Simulation summary

bare TiN (100) substrate, surface Ti atom (bonded to 5 N, and to O of the adsorbate; 0.1 Å below the adsorbate-free surface's top heavy atom; one of 4 alike) beside the adsorbed product of the step W(CO)6 → W(CO)5* + CO*, coverage 0.86 per nm²
functional: RPBE ΔSCF on r2SCAN+rVV10 geometries
remark: its lab check passed, but had no case like this; the program warned about the relaxation's electronic state; the product may have lower forms
titanium 2p3/2 core-electron binding energy shift (ΔCEBE) from the same level in the substrate: 0.19 eV